DFT results

1. P-4m2 phase of Si₃Ge with antimony substituted for 3.12% of its germanium atoms (3.8×10²⁰ dopants per cm³), ordered alloy supercell, periodic charge-neutral doping, pristine r2SCAN lattice constants, SOC not included: HSE06 on r2SCAN geometries (remark: not checked against measurements) impurity potential seen by electrons 0.21 eV from EC at a crystal momentum transfer of 0.57 Å⁻¹ (rms matrix element × V_cell) 4 eV Å³